Crystal; Symmetry; System; Theory; Remark; Result
3-cation-layer rutile (P42/mnm) GeO2(001) slab in vacuum; -; uncovered surfaces, symmetry kept fixed; LDA on r2SCAN+rVV10 geometries; "not checked against measurements; keeps its phase only while its symmetry is held"; "surface energy (mean of both faces) 2.71 J/m²; energy relative to the bulk rutile (P42/mnm) phase 2185.3 meV per cation; magnitude of the difference between its faces' vacuum levels 0.00 eV"
layered Ruddlesden-Popper perovskite Ca3Ti2O7; -; (001) film at +2% biaxial strain, space group Cmc21, the ideal Ruddlesden-Popper cell's axes a ≤ b, single domain at 0 K and fixed strain; r2SCAN+rVV10 with PBEsol's Born charges and ε∞; "this method missed its lab check; the cell is polar, so this may be a frozen ferroelectric's response"; "lowest principal static permittivity 22.7; middle principal static permittivity 59.6; highest principal static permittivity 72.0"
the gas-phase reaction HfCp2Cl2 + SiH3OH → Hf(OSiH3)CpCl2 + CpH; -; "second reactant: a molecular model of a lone silanol, in its smallest model; surface modeled: silica"; transition-state theory with Eckart tunneling on r2SCAN-D4//ωB97X-D3(BJ); "not checked against measurements; part of the path wasn't followed, so the barrier may be higher"; "log10 of the rate constant in cm³ molecule⁻¹ s⁻¹ (100 °C, high-pressure limit) -20.7; log10 of the rate constant in cm³ molecule⁻¹ s⁻¹ (200 °C, high-pressure limit) -19.6; log10 of the rate constant in cm³ molecule⁻¹ s⁻¹ (300 °C, high-pressure limit) -18.8; log10 of the rate constant in cm³ molecule⁻¹ s⁻¹ (400 °C, high-pressure limit) -18.3"
bare RuAl(110); -; "C atom (in C2H6FSi; bonded to 3 H and Si; one of 2 alike) of reacted SiMe3F (split into C2H6FSi (on Ru) and CH3 (on Ru)), coverage 1.00 per nm²"; r2SCAN on r2SCAN+rVV10 geometries; other products may be lower; "Bader charge of C (ground state) -0.69 e; Bader charge of C (with the core hole, counting its charge) -1.36 e; adsorbate's gain of Bader electrons with the core hole (which overstates the charge transfer) 0.59"
iPrOH adsorbed on bare anatase TiO2(101); -; molecular adsorption, coverage 0.86 nm⁻²; ωB97M-V//r2SCAN+rVV10; -; adsorption energy (negative if bound) -1.30 eV
the gas-phase dissociative ionization e⁻ + Fe(dmbd) → Fe + dmbd⁺ + 2 e⁻; -; dmbd: 2,3-dimethylbutadiene; r2SCAN-D4//ωB97X-D3(BJ); not checked against measurements; thermochemical threshold energy at 0 K 9.71 eV
As–W pair (neutral atoms, isolated); -; lowest state found, E(AB) − E(A) − E(B); scalar-relativistic LDA; "not checked against measurements; lacks spin-orbit coupling, which matters here"; "interaction energy (1 Å apart) 182.3 eV; interaction energy (1.1 Å apart) 114.6 eV; interaction energy (1.2 Å apart) 72.64 eV; interaction energy (1.3 Å apart) 45.57 eV; interaction energy (1.4 Å apart) 27.69 eV; interaction energy (1.5 Å apart) 15.63 eV"
NbN (niobium nitride); P-6m2, #187; substitutional silicon impurity at the nitrogen site, chemical potentials bounded by the elemental phases or spontaneous vacancy formation, competing compounds not considered; optB86b-vdW on r2SCAN geometries; not checked against measurements; "solution energy (Nb-rich, Si from bulk Si) 3.04 eV; solution energy (N-rich, Si from bulk Si) 5.71 eV"
reaction Hf(N(CH3)2)2(NH)* → Hf(N(CH3)2)(NH)* + N(CH3)2* on Hf/N-terminated HfN(100); -; -; rev-vdW-DF2; "this method missed its lab check; the program warned about an electronic state"; activation barrier from the adsorbed reactant 1.45 eV
the aqueous oxidation of the Ge-S bond of GeH2(OH)-SGeH3 (a cluster model of GeS2) by H2O2; -; 3 further explicit waters, etchant at 1 mol/L, multistep oxidation; PBE0-D3(BJ)/SMD//B3LYP-D4; this method missed its lab check; "Gibbs energy of the fourth transition state relative to the separated reactants (Ge-S breaks and H transfer, 25 °C) -94.2 kJ/mol; Gibbs energy of the product complex relative to the separated reactants (25 °C) -155.4 kJ/mol"
Kr–Sn pair (neutral atoms, isolated); -; lowest state found, E(AB) − E(A) − E(B); scalar-relativistic CCSD(T); not checked against measurements; "interaction energy (0.9 Å apart) 344.6 eV; interaction energy (1 Å apart) 219.9 eV; interaction energy (1.1 Å apart) 145.4 eV; interaction energy (1.2 Å apart) 98.82 eV; interaction energy (1.3 Å apart) 68.30 eV; interaction energy (1.4 Å apart) 47.58 eV"
gas-phase reaction Rh(EtCp)(CO)2 → Rh(CO)2 + EtCp; -; -; PBE0-D3(BJ); not checked against measurements; "bond dissociation enthalpy at 298 K 357.5 kJ/mol; reaction entropy at 298 K and 1 bar 207 J/(mol K)"
aqueous cleavage of the Si-N bond of Si(NH2)3-NHSiH3 (a cluster model of silicon nitride) by HO2⁻ (keeping its O-O bond); -; 3 additional explicit water molecules, 1 M etchant, associative mechanism; PBE0-D3(BJ)/SMD//B3LYP-D4; "this method missed its lab check; the change with temperature is unreliable; ωB97M-V's Si-N barriers are far below those from measured etch rates"; log10 of the Eyring rate per bond in s⁻¹ (80 °C, 1 mol/L of etchant) 2.9
C interstitial solute at the 64° (8 -9 1 12)/(3 2 -5 -18) asymmetric GB in hcp-Ru; -; MLFF-screened site, rank 32 out of 106 counting from the most stable, areal solute concentration 0.8 atoms/nm²; GGA-PBEsol; not checked against measurements; segregation energy from its most stable site in bulk Ru (negative if bound) -0.97 eV
fluorinated monoclinic-phase ZrO2(001), 7.5 bridging F per nm², after adsorbing 1.9 HF per nm²; -; in-plane supercell area: 1.07 nm2; r2SCAN+rVV10; from a provisional projection; "mean F-Zr ICOHP (added F bonded to 1 Zr) -6.04 eV; mean F-Zr bond order ICOBI (added F bonded to 1 Zr) 0.75"
ZnO (zinc oxide); P6_3mc, #186; wurtzite phase, under uniaxial tensile stress in the [0001] direction; r2SCAN meta-GGA; -; Young's modulus (at small strain) 146 GPa
zinc blende GaN with Zr on 12.5% of the cation sites and compensating vacancies on 4.17% of the cation sites; -; stress-free, one quasi-random Ga40Zr6N48 cell; r2SCAN+rVV10; -; "mean Bader charge of Zr 2.33 e; mean Bader charge of Ga 1.64 e; mean Bader charge of N -1.66 e"
gaseous TiCl3(NEt2); -; name: trichloro(diethylamido)titanium; ωB97M-V//ωB97X-D3(BJ); -; "N 2p share of the orbital emptied by vertical ionization 56 %; Ti 3d share of the orbital emptied by vertical ionization 12 %; Cl 3p share of the orbital emptied by vertical ionization 11 %; C 2p share of the orbital emptied by vertical ionization 10 %; H 1s share of the orbital emptied by vertical ionization 8 %; root-mean-square radius of the orbital emptied by vertical ionization 1.8 Å"
the gas-phase abstraction MoO2I2 + SiH3 → MoO2I + SiH3I; -; -; ωB97M-V//ωB97X-D3(BJ); this method missed its lab check on transition metals' reaction enthalpies; "reaction enthalpy at 298 K -49.6 kJ/mol; Gibbs energy of reaction at 100 °C and 1 bar -57.4 kJ/mol; Gibbs energy of reaction at 200 °C and 1 bar -59.6 kJ/mol; Gibbs energy of reaction at 300 °C and 1 bar -61.7 kJ/mol; Gibbs energy of reaction at 400 °C and 1 bar -63.7 kJ/mol"
gaseous SiMe2Ph; -; name: dimethyl(phenyl)silicon; PBE0-D3(BJ)//ωB97X-D3(BJ); not checked against measurements; "vertical ionization energy 6.84 eV; adiabatic ionization energy 5.92 eV; vertical electron affinity 0.58 eV; adiabatic electron affinity 1.02 eV; anion vertical detachment energy 1.55 eV"
beta-silicon nitride; -; substitutional carbon impurity at the nitrogen site complexed with the oxygen interstitial, charge +2, C1 symmetry, atom: the defect's C, with 1 O, 1 N and 1 Si as neighbours; r2SCAN meta-GGA; -; "single-atom (Einstein) wavenumber (stiffest axis, with all other atoms held) 1049 cm-1; single-atom (Einstein) wavenumber (middle axis, with all other atoms held) 865 cm-1; single-atom (Einstein) wavenumber (softest axis, with all other atoms held) 436 cm-1"
amorphous SiO2 with 4.1 OH per nm²; -; "reaction O-H* + Hf(NEtMe)4 → O-Hf(NEtMe)3* + HNEtMe (Hf(NEtMe)4 = tetrakis(ethylmethylamido)hafnium) at a full inhibitor layer of acetic acid (bound by AcOH + OH* → C2H3O2* + H2O; 3.4 per nm²), less one molecule per cell,, 1.45 nm² cell"; r2SCAN+rVV10; "not checked against measurements; one patch of a glass that a learned potential made; the slab has a lower form"; reaction energy (from the separated reactants to the adsorbed products) -2.20 eV
CH3C(CH)CH on Si-terminated Mo3Si(110); -; -; optB88-vdW//rev-vdW-DF2; the same calculation in rev-vdW-DF2 missed its lab check; formation energy (against CH4(g) and H2(g)) 3.19 eV
aqueous conversion of [In(C2H4NO2)(H2O)4]²⁺ (octahedral, singlet, ligand bound by 1 O on N and 1 carbonyl O, protonated at amide N) to [In(C2H4NO2)(H2O)5]²⁺ (pentagonal bipyramidal, singlet, ligand bound by 1 O on N and 1 carbonyl O, protonated at amide N); -; "balanced by liquid water; ligand, in any protonation state: acetohydroxamate"; r2SCAN-D4/SMD//B3LYP-D4 with no outer waters; not checked against measurements; standard Gibbs energy change at 25 °C 4.8 kJ/mol